First-principles data

Compound, System, Functional, Formed Hf-N bond length in the final state (FS) [Å]
"β-Si3N4 (0001) surface with NH2 and NH densities of 6.0 and 6.0 nm⁻², respectively", "reaction N-Hf(NH2)(NMe2)2* + NH3 → N-Hf(NH2)2(NMe2)* + HNMe2 (co-reactant's ligand exchange; following N-H* + Hf(NMe2)4 → N-Hf(NMe2)3* + HNMe2 and then N-Hf(NMe2)3* + NH3 → N-Hf(NH2)(NMe2)2* + HNMe2; the grafted Hf is bonded to one NH and one NH2 of the surface), 1.50 nm² supercell", r2SCAN+rVV10, 2.03